Simulation summary

| crystal | symmetry | theory | result |
|---|---|---|---|
| Mg2Pd | P-3m1 | PET-OMat-S (machine-learned potential) | C44 22.81 GPa; VRH Poisson's ratio 0.332; polycrystalline longitudinal sound velocity 4.438 km s⁻¹; transverse sound velocity v_t of the polycrystalline aggregate 2.226 km s⁻¹; Debye characteristic temperature from elastic data 284.8 K |
| 1T-chromium disulfide | - | optB88-vdW | mean density of states in a window of roughly ±0.4 eV centred on E_F 0.655 states/eV per atom; spin polarization around the Fermi energy 80.99 %; maximum spin magnetic moment on a single atom 2.343 μB |